Simulation summary

[r2SCAN+rVV10] rock-salt AlN co-doped with 4.17 at.% B and 4.17 at.% Y (cation basis), fully relaxed Al44B2Y2N48 supercell, one special quasi-random structure: Bader charge of Al (average) = 2.54 e, Bader charge of Y (average) = 1.98 e, Bader charge of B (average) = 2.26 e, Bader charge of N (average) = -2.50 e
[PBEsol on HSE06 geometries] HfZrO4 [Pc], Sr on Hf's site next to Ti on Hf's site, polar orthorhombic phase, Hf and Zr in alternate (001) planes, charge -1, spin 1/2, about C1 symmetry (remark: this charge is never the stable one): total spin population on the Hf atoms = -0.01 electrons, total spin population on the O atoms = 0.99 electrons, total spin population on the Sr atoms = 0.02 electrons, total spin population on the Ti atoms = 0.00 electrons, total spin population on the Zr atoms = 0.00 electrons
[HSE06] diamond cubic Si [Fd-3m], Ga on Si's site next to S on Si's site, charge 0, spin 1/2, about C3v symmetry, nucleus: Si with 4 Si at 2.35 to 2.37 Å, 3.78 Å from the atom with the most spin, mean of 6 alike (remark: probably depends on the cell's size): net spin within the atom's Voronoi cell = 0.014 electrons, atomic s spin population ρs (PAW sphere) = 0.002 electrons, p contribution to the site's PAW-sphere spin magnetisation = 0.002 electrons, atomic d spin population ρd (PAW sphere) = 0.001 electrons
[rev-vdW-DF2] reaction Cu(hfac)(vtms)(g) + 8/3 NH3(g) → Cu(s) + vtms(g) + 3/2 C2H2(g) + 2 CO(g) + 4/3 N2(g) + 6 HF(g), hfac: hexafluoroacetylacetonate, vtms: vinyltrimethylsilane, SiC5H12 (remark: this method missed its lab check, putting depositions too far uphill): reaction energy (electronic) = 4.73 eV, ΔG_rxn (200 °C, each gas at 1 bar) = -2.03 eV, ΔG_rxn (300 °C, each gas at 1 bar) = -3.30 eV, ΔG_rxn (400 °C, each gas at 1 bar) = -4.57 eV